DFT results

La4NiO8 in Cmmm; r2SCAN+U; volume 13.8 Å³/atom
tetragonal Co7CaSi3 in No. 139; r2SCAN; volume 12.7 Å³/atom
Li2Mg2SbAs in I-42d; r2SCAN+rVV10; volume 21.6 Å³/atom
monoclinic Zr2Cu3NaO6 in No. 12; r2SCAN; volume 13.7 Å³/atom